Calculated properties

At the r2SCAN level, KS$_{4}$SbSr$_{2}$ (space group Cm, monoclinic) shows a r2SCAN starting-point direct band gap of 1.74 eV.
Measurements on Ga2Se3 (α, sphalerite, F-43m) find a smallest direct gap of 2.1 eV. According to r2SCAN, Ga$_{2}$Se$_{3}$ (gallium sesquiselenide) (space group C222$_{1}$, orthorhombic) has a r2SCAN starting-point direct band gap of 1.27 eV.
At the r2SCAN level, CuFSrTe (space group P4/nmm, tetragonal) shows a r2SCAN starting-point direct band gap of 1.84 eV.
According to r2SCAN, Cu2Al2Se3S (space group C2) has a r2SCAN starting-point direct band gap of 1.64 eV.